First-principles data

## monoclinic Ba3Al2Si4 (C2/m)
r²SCAN results
elastic constant (C11): 101 GPa
elastic constant (C12): 27.9 GPa
elastic constant (C13): 24.2 GPa
elastic constant (C22): 113 GPa
elastic constant (C23): 31.3 GPa
elastic constant (C33): 115 GPa

## tetragonal In2SnSe4 (P-42m)
r2SCAN+rVV10 results
remark: elastically unstable
elastic constant (C11): 33.8 GPa
elastic constant (C12): 35.4 GPa
elastic constant (C13): 20.4 GPa
elastic constant (C33): 37.1 GPa
elastic constant (C44): -33.5 GPa
elastic constant (C66): 20.0 GPa

## face-centered cubic gold
r²SCAN results
elastic constant (C11): 169 GPa
elastic constant (C12): 147 GPa
elastic constant (C44): 26.3 GPa
measured: C11 186 GPa (fcc), C12 157 GPa (fcc, single crystal, 298 K), C44 42 GPa (fcc)

## monoclinic Ba2AlBiAs (P21/m)
r2SCAN+rVV10 results
elastic constant (C46): -1.8 GPa